Simulation summary

hafnium zirconium nitride (Hf3ZrN4) (space group Pmmm) / r2SCAN / λ 0.909 / electronic MFP λe (T = 300 K) 4.349 nm
Sc2BrCl5 (space group P1) / r²SCAN+D3(BJ) / atomic volume 26.6 Å³/atom
Mg2Al2Te4Se (space group P-3m1), +1% uniaxial strain along [1-100], other dimensions held / rVV10 / minimum optical phonon frequency ω_min at the Γ point (imaginary modes negative) 26.88 cm⁻¹
Ti3Mo intermetallic (space group Cmcm) / PBEsol (remark: without LO-TO splitting) / highest-frequency Γ mode without LO–TO splitting 271 cm⁻¹
indium gallium aluminum phosphide (InGa2AlP4) (space group R3m) / HSE06 / calculated VBM–CBM gap 1.90 eV
calcium tantalum oxide (Ca2Ta2O7) (space group C2/m) / r2SCAN / heat of formation -3.27 eV/atom
Ti4Nb4Se3S (space group I4mm) / SevenNet-l3i5 (machine-learned potential) (remark: doubtful: it includes the strain energy of another functional's geometry) / heat of formation -0.70 eV/atom
TlInS (space group Cmcm), -0.8% biaxial strain in the (001) plane / HSE06 / atomic volume 28.7 Å³/atom
barium copper aluminum silicide (BaCuAlSi2) (space group I-4m2) / PBEsol / atomic volume 19.2 Å³/atom
titanium nitride (TiN) (space group P6_3/mmc), initialized in the NiAs-type phase / MEAM (force field) / ΔE relative to the B1 phase 90.58 meV/atom
SiC (space group Imm2), biaxially strained by +0.8% in the (100) plane / LC-ωPBE / calculated VBM–CBM gap 6.33 eV; vs measured: unstrained SiC (2H, P63mc): band gap 3.3 eV (indirect)
MoNi2 intermetallic (space group P6/mmm) / HISS / atomic volume 11.7 Å³/atom
zinc cadmium mercury sulfide (Zn2CdHgS4) (space group P-42m) / Stillinger-Weber (force field) / atomic volume 22.2 Å³/atom
potassium calcium bromide (KCaBr3) (space group Cmcm), biaxially strained by -1.5% in the (001) plane / r2SCAN / atomic volume 31.7 Å³/atom
orthorhombic perovskite BaTiO3, sheared by +3.38% between the [100] and [001] axes / AM05+U / calculated lowest direct bandgap 3.232 eV; vs measured: unstrained BaTiO3 (P4mm): smallest direct gap 3.05 eV (298 K, optical absorption)
SrLaAgIn (space group F-43m) / vdW-DF-cx / near-Fermi-level density of states (DOS, window half-width ≈ 0.2 eV) 0.718 states/eV per atom / ⟨vF⟩ 4.244 10⁵ m/s